Simulation summary

| Formula | Symmetry | Functional | E_form [eV/atom] |
|---|---|---|---|
| Al1 Cr4 W1 | F-43m | r²SCAN | 0.13 |